Calculated properties

compound & system & method & remark & result \\
\hline
the reaction CHNH* → HCN* + H* on Si-terminated C54-TiSi2(111) & - & RPBE//rev-vdW-DF2 & not checked against measurements & ΔE$_{rxn}$ (species adsorbed separately) 0.53 eV \\
pristine CoSi$_{2}$(111) terminated by a complete Si–Co–Si triple layer & C atom (bonded to H and 2 C, and to Si and Co of the surface; one of 6 alike) of intact adsorbed benzene, surface coverage 0.91 nm⁻² & r2SCAN ΔSCF on r2SCAN+rVV10 geometries & its lab check passed, but had no case like this & C 1s binding energy (referenced to the Fermi level, calibrated to one measured line) 284.82 eV \\